DFT results

Compound; Space group; Functional; Remark; Formation enthalpy [eV per atom]
trigonal CrHfSi2C4; P3m1, trigonal; RPA@r2SCAN; -; 0.07
cubic ZnCu2Zr; Fm-3m, cubic; r2SCAN; -; -0.25
tetragonal Pb4PBiO; I4mm, tetragonal; HSE06; -; -0.09
rhombohedral Ti2Pt2GeSn; R3m, rhombohedral; PBEsol; -; -0.86
rhombohedral SrCaNF; R3m, rhombohedral; HSE06; -; -1.90
hexagonal antiperovskite Ba3NSb; -; r2SCAN; -; -1.09
IrNiSn4; R-3m; LDA; doubtful: it includes the strain energy of another functional's geometry; -0.27
tetragonal Sn2YZn; P4/mmm, tetragonal; MACE-MPA-0 (machine-learned potential); -; -0.44
tetragonal SnIn2F4; I4/mmm, tetragonal; rVV10; -; -2.07
YMn2Sn2; I4/mmm; PBEsol; not the ground state; -0.15
monoclinic GaAlIn2N3As; Pm, monoclinic; r2SCAN-L; doubtful: it includes the strain energy of another functional's geometry; -0.29
cubic Fe4TiSc; F-43m, cubic; MACE-MPA-0 (machine-learned potential); -; -0.29
CdZn3Te2Se2; Amm2; r2SCAN; -; -0.66
tetragonal RuNb3; P4/mmm, tetragonal; PET-OMAD-S (machine-learned potential); -; -0.18
tetragonal V4Ta5Hf3; I4mm, tetragonal; rVV10; doubtful: it includes the strain energy of another functional's geometry; 0.10
monoclinic InTlSe2O6F2; Pm, monoclinic; HSE06; -; -1.19